First-principles data

SrTiN2 [P4/nmm] by Meep, on r2SCAN with the gap of HSE06 -> efficiency η of a metalens zone (λ = 532 nm) 23.3 %